Calculated properties

PBEsol on r2SCAN+rVV10 geometries predicts that a polar o-phase (Pca21) HfO2 (010) film with 5 layers of metal ions and vacuum on both sides (polar c axis, bare surfaces) (remark: not checked against measurements; it may have no barrier to the lower form; only metastable) has a surface energy (mean of both faces) of 2.00 J/m², an energy relative to the bulk monoclinic (P21/c) phase of 717.4 meV per cation and a magnitude of the difference between its faces' vacuum levels of 0.02 eV.
LDA on r2SCAN+rVV10 geometries predicts that a polar o-phase (Pca21) ZrO2 (110) film with 8 layers of metal ions and vacuum on both sides (polar axis [001], F-substituted surfaces, 3 O per 37 Å² on each face exchanged for 2 F apiece) (remark: not checked against measurements; it may have no barrier to the lower form; only metastable) has a surface energy (mean of both faces, relative to the crystal and free HF and H2O at 0 K) of -0.90 J/m², an energy relative to the bulk monoclinic (P21/c) phase and free HF and H2O at 0 K of -221.5 meV per cation, an energy change from the bare film (per O replaced by 2 F, taking up HF and giving off H2O, negative if favorable) of -2.030 eV and a magnitude of the difference between its faces' vacuum levels of 0.12 eV.
LDA on r2SCAN+rVV10 geometries predicts that an unsupported 6-cation-layer Hf0.5Zr0.5O2 (010) slab cleaved from the monoclinic P21/c phase (Hf/Zr on alternate atomic planes, both surfaces substituted, each with 1 × (3 O → 2 N) per 27 Å² cell) (remark: not checked against measurements) has a surface energy (mean of both faces, relative to the crystal and free NH3 and H2O at 0 K) of 5.12 J/m², an energy relative to the bulk monoclinic (P21/c) phase and free NH3 and H2O at 0 K of 1414.5 meV per cation, an energy change from the bare film (per 3 O replaced by 2 N, taking up NH3 and giving off H2O, negative if favorable) of 5.756 eV and a magnitude of the difference between its faces' vacuum levels of 1.90 eV.
RPBE//rev-vdW-DF2 predicts that the (10-11) surface of WAl5 [P6322] (outer planes as cut: W/Al/W/Al at depths of 0.0/0.3/0.6/0.9 Å) (remark: not checked against measurements) has a surface energy (at mid-range chemical potentials) of 2.57 J/m².